a-HfO2 (6.7 OH/nm²), Cl atom (bonded to Hf of the surface) of reacted SiMe2Cl2 (split into C2H6ClSi (on O) and Cl (on Hf)), coverage 0.84 per nm²; r2SCAN on r2SCAN+rVV10 geometries (remark: one small patch, and a learned potential made the glass; other products may be lower); ground-state QTAIM charge of Cl -0.73 e; Q_Bader of Cl (final state, incl. core-hole charge) 0.04 e; ΔN_Bader of the adsorbate (core-hole state minus ground state, overestimates charge transfer) 0.19
Si2N2O (Cmc2_1, No. 36), vanadium atom occupying a Si lattice site, net spin 0 μB at charge +1 and 1 μB at charge 0; r2SCAN (remark: this method missed its lab check); ε(1+/0) − Ev 1.39 eV; Ec − ε(1+/0) 4.24 eV
Ni2Al3 (P-3m1, No. 164), Re diffusing by the vacancy mechanism, on Al's site, paired with a vacancy of Al, rich limits set by the pure elements or spontaneous vacancies, ignoring other compounds; optB86b-vdW on r2SCAN geometries (remark: the same calculation in r2SCAN missed its lab check; diffusion in real samples may be far faster); Q with thermal equilibrium vacancies (Ni-rich limit) 2.94 eV; Q with thermal equilibrium vacancies (Al-rich limit) 3.97 eV
a-Al2O3-coated a-InGaZnO4, O atom (bonded to 1 N at 1.48 Å and 2 Al at 1.83 to 1.96 Å; bonded to the added N; 1.3 Å into the amorphous Al2O3 from the interface) at an O vacancy with added N (charge +4; spin moment 1 μB; 0.4 Å into the amorphous Al2O3 from the interface) in a stack; HSE06 ΔSCF (remark: atoms' shifts narrowly missed their lab check; one small model of the interface; the mean of any spin-split line; includes a wider rearrangement of the stack; an unsure alignment; atoms move off their sites; the passivant doesn't stay bonded at the defect); EB − ⟨EB⟩ for O 1s (average taken inside the amorphous Al2O3 without the defect) 2.71 eV
dissociation of adsorbed N2O into NO* and N* on Ir(111) bearing 1.9 hexafluoroacetylacetonate per nm², 1.61 nm² cell, hfac: hexafluoroacetylacetonate; harmonic transition-state theory on optB88-vdW//rev-vdW-DF2 (remark: the same calculation in rev-vdW-DF2 missed its lab check on clean surfaces' barriers; the barrier may be far too high, as the top wasn't joined to the reactant; no saddle, as the path falls straight to the products); log₁₀ of the forward rate constant kf (s⁻¹) at 200 °C 10.4; log₁₀ of the forward rate constant kf (s⁻¹) at 300 °C 11.0; log₁₀ of the forward rate constant kf (s⁻¹) at 400 °C 11.4; lg(k_rev/s⁻¹) at 300 °C, site-normalised, unit coverages 0.9; common logarithm of the reaction probability per surface collision from the gas phase at 300 °C, layer blocking not included -1.6
polar orthorhombic (Pca21) Hf0.5Zr0.5O2 with Al on 6.25% of the cation sites and H on 3.12% of the anion sites, stress-free, one quasi-random Hf15Zr15Al2O62H2 cell; r2SCAN+rVV10; effective number of nearest neighbors of O 3.3; mean interatomic distance from O to its bonded neighbors 2.113 Å; effective number of nearest neighbors of H 2.7; mean interatomic distance from H to its bonded neighbors 2.063 Å
single N atom inserted into amorphous TiSi, mean over cells, most stable site half filled in equilibrium with ideal N2 gas; r2SCAN (remark: not checked against measurements; a learned potential made the glass); log₁₀(P_gas/1 bar) at T = 25 °C -67.4
atomic H coadsorbed with a pre-existing F adlayer (15.0 atoms nm⁻²) on Al-terminated Al3Ti(110), 1.4 nm² cell; rev-vdW-DF2 (remark: this method missed its lab check on clean surfaces; the surface itself rearranges; the layer has a lower arrangement that the search missed; may include a further rebuilding of the surface); formation energy w.r.t. H2 gas -0.47 eV; shift in adsorption energy vs. the clean surface (positive if weaker) -0.32 eV
one zirconium atom on an unsupported 1T-phase HfS2 monolayer with one sulfur vacancy on the upper side; HSE06+rVV10 on r2SCAN+rVV10 geometries (remark: the same calculation in r2SCAN+rVV10 missed its lab check; may not be converged); transition-state energy for penetration relative to the free atom -2.68 eV; energy difference between the penetration transition state and an adatom on the pristine sheet, positive if the transition state is higher 2.32 eV
free-standing ZrO2 slab (parent phase: tetragonal P42/nmc, orientation: (112), cation layers: 8), indexed on a 3.6 × 3.6 × 5.2 Å cell, with 1 NH3 taken up on each face per 37 Å² cell; PBEsol on r2SCAN+rVV10 geometries (remark: not checked against measurements; the bare film is only metastable; it may have no barrier to the lower form; only metastable); total-energy change on adsorption per NH3 added to the pristine slab (negative if stabilizing) -1.388 eV
α-Al2O3 (R-3c), Hf on Al's site next to N on O's site, in its lowest form at each charge; r2SCAN (remark: the supercell may bias an open shell's anisotropy; not checked against measurements); gradient of formation energy against tensile biaxial strain, (001) plane, charge -1, p-type limit (EF at VBM) -521 meV/%; strain derivative of the defect formation energy for uniaxial stress along [100] (tensile strain positive), charge state -1, EF at the VBM, minimum over defect orientations -210 meV/%; max ∂E_form/∂ε for [100] uniaxial stress, tension positive, maximum taken over orientations, charge state q = -1, εF = VBM -144 meV/%
an O vacancy with added 2 F near the interface of SiO2 on Si0.75Ge0.25(001) strained to Si, 1.8 Å into the amorphous SiO2 from interface 1; r2SCAN (remark: one site in one model; its depth differs with its charge; not checked against measurements); E_bind(2 F) referenced to free atoms, positive for binding, q = 0 for both initial and final states 10.83 eV; binding energy of 2 F atoms with respect to free atoms, positive for bound, Fermi level at the Si0.75Ge0.25 valence-band edge 10.83 eV; energy gained on binding 2 isolated fluorine atoms, Fermi level at mid-gap of Si0.75Ge0.25 10.83 eV; dissociation energy into 2 free F atoms, Fermi level at the CBM of Si0.75Ge0.25 10.83 eV